We ran r2SCAN+rVV10 on a (211)-oriented surface of Zr<sub>3</sub>Ge<sub>2</sub> (No. 127) and found that its surface energy is 2.02 J/m².

When InIrO<sub>4</sub> (No. 13) is calculated with r2SCAN, the density is 8.72 g/cm³, the energy above competing phases is 81 meV/atom, the cohesive energy is 4.65 eV/atom and the states at Fermi level is 0.37 per eV per atom.

We ran r2SCAN0 on Sn8Ge7IrF48 (Fmmm) and found that its density is 3.67 g/cm³ and its energy above competing phases is 84 meV/atom.

When a (100)-oriented surface of LiCu<sub>6</sub>Al<sub>3</sub> (No. 11) is calculated with BEEF-vdW, on RPBE's structures, the adsorption energy of S by BEEF-vdW is -1.81 eV.